{"compound": "hydroxyl-terminated α-Al2O3(0001) (15.3 μ-OH/nm²)", "system": "band of the rock of CH3 bonded to Si (mixed with the antisymmetric Si-C stretch of CH3 bonded to Si; the lower in wavenumber of 2 such; one mode per cell) at the reacting site after the step O-H* + SiMe2(NMe2)2 → O-SiMe2(NMe2)* + HNMe2, 1.4 nm² cell", "method": "r²SCAN+rVV10", "remark": "the product may have lower forms", "share of the named motion in the band [%]": 43}
{"compound": "the gas-phase ligand exchange Nb(CH3O)5 + SiH2Cl2 → Nb(CH3O)4Cl + SiH2ClOCH3", "method": "ωB97M-V//ωB97X-D3(BJ)", "Eckart tunneling factor at the highest transition state (100 °C)": 1, "Eckart tunneling factor at the highest transition state (200 °C)": 1, "Eckart tunneling factor at the highest transition state (300 °C)": 1, "Eckart tunneling factor at the highest transition state (400 °C)": 1}
{"compound": "amorphous oxide of Ga and Zn in the atomic ratio 1:5", "system": "Zn atom (bonded to 4 O; 3.43 Å from the defect) at interstitial H (charge -1; as H on metal; nearest metals Zn at 1.7 Å, Zn at 2.0 Å, Zn at 2.2 Å, Zn at 3.0 Å and Ga at 3.2 Å)", "method": "LAK on r²SCAN geometries", "remark": "such values missed their lab check; a learned potential made the glass; usually not the lowest form at this charge", "quadrupole coupling C_Q of ⁶⁷Zn [MHz]": 20.3}
{"compound": "CH2-bridged OSG (SiCOH) with CH2 at 25% of the bridging sites (modeled as Si32C16O48H32)", "system": "reaction Si-O + H2 → Si-H + H-O of one molecule with one Si-O bond, at one 1.63 Å bond picked as typical, with the attacked Si bonded to 4 O, and the leaving O to 2 Si at an angle of 144° to the bond", "method": "transition-state theory on r²SCAN+rVV10", "remark": "not checked against measurements; the glass is a bond-switching model; no tunnelling or back reaction", "log10 of the prefactor in s⁻¹ (including the zero-point term, 25 °C)": 8.7, "log10 of the rate constant in s⁻¹ (once the molecule is beside the bond, 400 °C)": -13.4, "log10 of the rate per bond in s⁻¹ (in equilibrium with the gas at 1 bar, 400 °C)": -15.3, "log10 of the prefactor in s⁻¹ (including the zero-point term, 400 °C)": 8.8, "log10 of the rate constant in s⁻¹ (once the molecule is beside the bond, 900 °C)": -4.0, "log10 of the rate per bond in s⁻¹ (in equilibrium with the gas at 1 bar, 900 °C)": -6.0}
{"compound": "cubic boron nitride", "space_group": "F-43m", "method": "PBEsol (partly with r²SCAN force constants) + Boltzmann transport (3- and 4-phonon and isotope scattering)", "remark": "only informally compared with measurements", "lattice thermal conductivity at 200 K [W/(m K)]": 1720, "lattice thermal conductivity at 300 K [W/(m K)]": 869, "lattice thermal conductivity at 400 K [W/(m K)]": 639, "lattice thermal conductivity at 600 K [W/(m K)]": 443, "experiment": "thermal conductivity 740 W/(m K) (cubic, 296 K)"}
{"compound": "wurtzite AlN containing 16.7 at.% indium relative to total cations", "system": "(0001) film at -1% biaxial strain, one quasi-random Al40In8N48 cell, lowest unconstrained path found for polarization reversal in 48 formula units", "method": "r2SCAN", "remark": "not checked against measurements", "switching barrier [meV per formula unit]": 96.9}
{"compound": "wurtzite AlN containing 16.7 at.% gadolinium relative to total cations", "system": "(0001) film at +1% biaxial strain, one quasi-random Al40Gd8N48 cell, single domain", "method": "r2SCAN", "remark": "not checked against measurements", "piezoelectric constant e33 [C/m²]": 1.73, "piezoelectric constant e31 [C/m²]": -0.61, "piezoelectric constant e15 [C/m²]": -0.32, "piezoelectric constant e31,f of a clamped film [C/m²]": -1.28}
{"compound": "surface reaction CH3C(O)O_ads → CH2C(O)O_ads + H_ads on single-crystal Ru(0001)", "method": "r²SCAN+rVV10//rev-vdW-DF2", "remark": "not checked against measurements", "reaction energy (each species adsorbed separately) [eV]": -0.09}